crystal	symmetry	case	method	remark	energy relative to the P2/c structure [meV/atom]
M'-O4TaY	No. 13	Pc before optimization	LDA	-	0.00
monoclinic NbO4Y	-	-	GGA-PBE	doubtful: it includes the strain energy of another functional's geometry	-4.86
LN-type O3SnZn	-	-	GGA-PBE	-	-138.2
SnGe	P63/mmc	-	PET-OMAD-S (machine-learned potential)	-	46.36
SiSn	P63/mmc	-	LDA	doubtful: it includes the strain energy of another functional's geometry	102.5